DFT results

Crystal; Space group; System; Functional; Result
CoF₄Rb₂; I4/mmm, tetragonal; -; r2SCAN+U; "rms displacement along one axis at 0 K (Rb) 0.049 Å; rms displacement along one axis at 0 K (Co) 0.042 Å; rms displacement along one axis at 0 K (F) 0.068 Å"
Au4SnP10; R3m; holes; HSE06+SOC; "Seebeck coefficient at 900 K (doping 1e+18 per cm³) -13 μV/K; Seebeck coefficient at 900 K (doping 1e+19 per cm³) -6 μV/K; Seebeck coefficient at 900 K (doping 1e+20 per cm³) 43 μV/K; Seebeck coefficient at 900 K (doping 1e+21 per cm³) 62 μV/K"